Task: estimate the HISS result for V_Zn near the a-HfO2/a-InGaZn4O7 interface (z = 2.2 Å into amorphous InGaZn4O7, with z = 0 at interface 1) (remark: one site in one model; a metastable level in HSE06; the defect moves or rebonds away from this site; includes a wider rearrangement of the stack; a lower state of another sort isn't counted; the same calculation in HSE06 missed its lab check).
Answer: transition level above valence band of amorphous InGaZn4O7 (+1/0) 1.94 eV

Q: What does r²SCAN give for an O vacancy with 2 N in place of 2 O beside it near the interface of amorphous Al2O3 on amorphous InGaZn4O7 (z = 0.1 Å into amorphous Al2O3, with z = 0 at interface 1) (remark: one site in one model; a metastable level in HSE06; the glass itself may hold the carrier; the defect moves or rebonds away from this site; includes a wider rearrangement of the stack; the same calculation in HSE06 missed its lab check)?
A: The transition level above valence band of amorphous InGaZn4O7 (+1/0) is 0.64 eV.